Simulation summary

NbMo3(0001) surface (space group R-3m, rhombohedral), 4.6-Å-thick slab; PET-MAD-S 1.6 (machine-learned potential); E_surf: 3.10 J/m²